{"compound": "PtZnGa2", "space_group": "P-3m1", "method": "PET-OMAD-S (machine-learned potential)", "remark": "without LO-TO splitting", "top optical phonon [cm-1]": 250}
{"compound": "tetragonal ordered CdSe0.5S0.5", "space_group": "P-4m2, #115", "method": "Stillinger-Weber (force field)", "remark": "without LO-TO splitting", "top optical phonon [cm-1]": 368}
{"compound": "marcasite-type RuSb2", "system": "ε_biax = +0.75% in the (100) plane", "method": "PBEsol", "remark": "without LO-TO splitting", "top optical phonon [cm-1]": 245}
{"compound": "CuAu-type BiNa", "method": "CHGNet 0.3.0 (machine-learned potential)", "remark": "without LO-TO splitting", "top optical phonon [cm-1]": 95}